Within r²SCAN+rVV10, orthorhombic Cs2 Np1 Te3 in Cmcm, no. 63 is found to have an average QTAIM charge of Cs of 0.78 e, an average QTAIM charge of Np of 1.54 e and an average QTAIM charge of Te of -1.03 e.
Within r²SCAN+rVV10, rhombohedral Cl1 Ir1 La2 in R-3m, no. 166 is found to have an average QTAIM charge of La of 1.46 e, an average QTAIM charge of Ir of -2.03 e and an average QTAIM charge of Cl of -0.88 e.
Within r²SCAN, orthorhombic Mo1 W1 in Cmme, no. 67 is found to have an average QTAIM charge of W of -0.05 e and an average QTAIM charge of Mo of 0.05 e.
Within r²SCAN, tetragonal Au4 Sc5 Zr1 in P4/mmm, no. 123 is found to have an average QTAIM charge of Sc of 1.53 e, an average QTAIM charge of Zr of -0.83 e and an average QTAIM charge of Au of -1.71 e.
orthorhombic Ru2 Sc8 Zn1 in Imm2, no. 44 was studied in r²SCAN, where its average QTAIM charge of Sc equals 1.25 e, its average QTAIM charge of Ru equals -3.66 e and its average QTAIM charge of Zn equals -2.69 e.
Ag3PO4 in Pmn21 was studied in r²SCAN, where its average QTAIM charge of Ag equals 0.67 e, its average QTAIM charge of P equals 3.84 e and its average QTAIM charge of O equals -1.47 e.
Within r²SCAN, trigonal O8 Rb3 Tl1 V2 in P-3m1, no. 164 is found to have an average QTAIM charge of Rb of 0.87 e, an average QTAIM charge of Tl of 1.78 e, an average QTAIM charge of V of 2.23 e and an average QTAIM charge of O of -1.11 e.
Within r²SCAN, tetragonal La1 O1 Sc2 Zr1 in P4/mmm, no. 123 is found to have an average QTAIM charge of La of 0.41 e, an average QTAIM charge of Sc of 1.14 e, an average QTAIM charge of Zr of -1.17 e and an average QTAIM charge of O of -1.52 e.
Within r²SCAN, tetragonal Nb2 Sb1 V1 in P42/mmc, no. 131 is found to have an average QTAIM charge of Nb of 0.37 e, an average QTAIM charge of V of 0.47 e and an average QTAIM charge of Sb of -1.20 e.
Within r²SCAN+U, monoclinic Hf1 O9 Sr3 V2 in C2, no. 5 is found to have an average QTAIM charge of Sr of 1.63 e, an average QTAIM charge of Hf of 2.64 e, an average QTAIM charge of V of 2.22 e and an average QTAIM charge of O of -1.33 e.
Within r²SCAN+U, trigonal Br9 Cs3 Na1 Pu2 in P-3m1, no. 164 is found to have an average QTAIM charge of Cs of 0.89 e, an average QTAIM charge of Na of 0.87 e, an average QTAIM charge of Pu of 1.73 e and an average QTAIM charge of Br of -0.78 e.
triclinic Ba3 Mo2 O18 P4 in P-1, no. 2 was studied in r²SCAN+U, where its average QTAIM charge of Ba equals 1.71 e, its average QTAIM charge of Mo equals 2.72 e, its average QTAIM charge of P equals 3.87 e and its average QTAIM charge of O equals -1.45 e.